Calculated properties

## MoVS4 (molybdenum vanadium sulfide) (space group P-6m2), (0001) biaxial strain, ε = -3.6%
DFT-HSE06 results
magnetic moment per atom: 0.2 μ_B/atom

## Co-Pt-Ni compound Co2PtNi (space group Cmmm), uniaxial ε_[001] = -2.25%, ε_⊥ = 0
vdW-DF-C09 results
magnetic moment per atom: 1.1 μ_B/atom

## Fe-Co-Pd-Au compound FeCoPdAu (space group Pmmm), lattice parameters set to FeCoPdNi values
DFT-PBE results
magnetic moment per atom: 1.2 μ_B/atom

## VSSe, atomically thin sheet
DFT-PBE results
magnetic moment per atom: 0.3 μ_B/atom

## CrMnPt2Cd2 (space group Pm)
optB88-vdW results
magnetic moment per atom: 0.0 μ_B/atom

## Co4BC (space group I422)
WC results
magnetic moment per atom: 0.6 μ_B/atom

## perovskite KCoF3 (space group Pm-3m)
DFT-PBEsol results
magnetic moment per atom: 0.0 μ_B/atom

## CdMn2Te3 (space group P3m1)
DFT-r2SCAN results
magnetic moment per atom: 0.0 μ_B/atom

## VSnSe4 (vanadium tin selenide) (space group P-3m1)
DFT-PBE results
magnetic moment per atom: 0.2 μ_B/atom

## FeMn2Ni3 (space group P4mm)
DFT-PBEsol results
magnetic moment per atom: 0.9 μ_B/atom

## CsNi2F7 (space group Cmmm)
DFT-r2SCAN results
magnetic moment per atom: 0.0 μ_B/atom

## MnBi2S4 (manganese bismuth sulfide), atomically thin sheet, -0.5% equibiaxial in-plane strain
DFT-PBEsol results
magnetic moment per atom: 0.7 μ_B/atom